First-principles data

When a (11-20)-oriented surface of rhombohedral B4PAsSb2 (space group R3m, no. 160) (3.5 Å film) is calculated with DFT (LDA) (remark: doubtful: it includes the strain energy of another functional's geometry), the surface formation energy is 1.1 J m-2.